Simulation summary

Mo$_3$VGaS$_8$ [R3m] was studied in r2SCAN, where its net magnetic moment μ equals 0.2 Bohr magnetons per atom. PtMgBiO$_6$ [P4$_2$nm] was studied in r2SCAN, where its B$_0$ equals 167 GPa.